Computed values

cubic ordered V3Sn0.5Ge0.5 (Pm-3), v(Sn)⁰ defect, supercell size: 32 atoms, reference: pure elements
functional: PET-OMAD-S (machine-learned potential)
E_f: 3.40 eV